DFT results

a 6-atom Mo cluster on α-cristobalite SiO2(101) with 4.9 F per nm² / r²SCAN+rVV10 (remark: this method missed its lab check; reactions weren't searched for, so a lower one may exist) / energy of the surface-bond-breaking configuration relative to the lowest-energy intact configuration -0.83 eV
6-atom Ir cluster on TiN(111), with a full layer of O in the places of the next N, and H on one O in three / r²SCAN+rVV10 (remark: an idealized termination; this method missed its lab check; reactions weren't searched for, so a lower one may exist) / energy of the surface-bond-breaking configuration relative to the lowest-energy intact configuration -1.45 eV
a 6-atom Cu cluster on Si(111), with one H on each top Si atom / r²SCAN+rVV10 (remark: this method missed its lab check; reactions weren't searched for, so a lower one may exist) / energy of the surface-bond-breaking configuration relative to the lowest-energy intact configuration -2.31 eV